Calculated properties

PdSi (Pnma, no. 62), antisite silicon on the palladium sublattice / r2SCAN meta-GGA / relaxation volume in a 96-site supercell 4.2 Å³ / Bader charge on the Si antisite 0.16 e
α-quartz SiO2, gold in an interstitial position, in its lowest form at each charge / DD-r²SCAN (remark: a doubtful state; not checked against measurements) / V_rel (q = -1, E_F = VBM) 48.9 Å³ / V_rel (q = -1, E_F = CBM) 28.3 Å³ / formation energy shift per percent of tensile biaxial (001) strain, q = -1, at E_F = E_V -277 meV/% / rate of change of the formation energy with uniaxial-stress tensile strain along [100], q = -1, Fermi energy at the valence band edge, lowest value over orientations -130 meV/% / max ∂E_form/∂ε for [100] uniaxial stress, tension positive, maximum taken over orientations, charge state q = -1, ε_F = VBM -100 meV/%
Ti5Si3 (P63/mcm), Si on Ti's site, the 4d Ti site / r2SCAN meta-GGA / relaxation volume in a 192-site supercell -4.2 Å³ / nearest defect atom–Ti distance 2.47 Å
bcc Ta, substitutional beryllium / GGA-PBEsol (remark: this method missed its lab check) / Ω_rel -6.5 Å³ / dE_f/dε for biaxial strain in the (110) plane, tension positive 80 meV/% / formation energy change per unit tensile strain under [100] uniaxial stress 22 meV/%
cubic GaAs, germanium atom occupying an arsenic lattice site, in its lowest form at each charge / r2SCAN meta-GGA / V_rel (q = -1, E_F = VBM) 1.2 Å³ / V_rel (q = -1, E_F = CBM) -16.5 Å³ / formation energy shift per percent of tensile biaxial (001) strain, q = -1, at E_F = E_V -6 meV/% / rate of change of formation energy with axial tensile strain, stress applied along [110] only, charge -1, electron chemical potential at the valence band maximum -3 meV/%
CaF2-type CoSi2, helium in an interstitial position, in the lowest form on its migration path / RPBE (remark: not checked against measurements) / Ω_rel 4.0 Å³
4H-SiC, calcium atom occupying a silicon lattice site, in its lowest form at each charge / DD-r²SCAN (remark: the spin is unsure; not checked against measurements) / relaxation volume in charge state 0 13.5 Å³ / dE_f/dε for biaxial strain in the (001) plane, tension positive, q = 0 -393 meV/% / dE_f/dε (uniaxial stress ∥ [100], tensile ε > 0, q = 0) -157 meV/%
monoclinic HfO2, nitrogen atom occupying an oxygen lattice site, in its lowest form at each charge / r2SCAN meta-GGA (remark: not checked against measurements) / V_rel (q = +2, E_F = VBM) 2.9 Å³ / V_rel (q = +2, E_F = CBM) 4.7 Å³